Computed values

trigonal GaRh₂Fe₃ (space group P3̄m1, no. 164); r2SCAN+rVV10; volumetric mass density 9.58 g/cm3; decomposition energy ΔE_d (compound minus competing phases) 25 meV per atom; energy of cohesion 5.25 eV atom⁻¹; electronic density of states at the Fermi level N(E_F) 0.31 per eV per atom
rhombohedral TbK₂RbCl₆ (space group R3, no. 146); r²SCAN; maximum electromechanical coupling coefficient k_t² 6.8 %; piezoelectric charge coefficient d_33 along the direction of its maximum 28.0 pC/N; highest longitudinal piezoelectric stress constant 0.26 C m⁻²; max. clamped-film piezoelectric constant e31,f 0.18 C m⁻²; maximum longitudinal piezoelectric voltage coefficient 440.4 mV m/N; (e31,f²/ε)_max 0.6 GPa
half-Heusler CoNbSb; r²SCAN; flat-surface solar absorptance 53 %; Q_LSP (−ε′/ε″) at 300 nm 0.14; R at 300 nm 52 %; luminous transmittance in daylight (10 nm film) 12 %
Pb2ZrTiO6 (space group I4mm); an optimally tuned hybrid with spin-orbit coupling; calculated band gap 3.29 eV
spinel ZnGa2O4 (space group Fd-3m); HSE; net magnetization 0.00 Bohr magnetons per atom
orthorhombic PbSr₃N (space group Pnma, no. 62); r²SCAN; calculated band gap 0.00 eV
Pb(IO3)F (space group Pca21); r2SCAN, static, by perturbation theory; static powder d_eff 9.02 pm/V; largest zero-frequency second-harmonic coefficient d for co-polarized fields 14.39 pm/V
cubic Tl₃Sr (space group Fm3̄m, no. 225); GGA-PBEsol; ΔH_f -0.28 eV atom⁻¹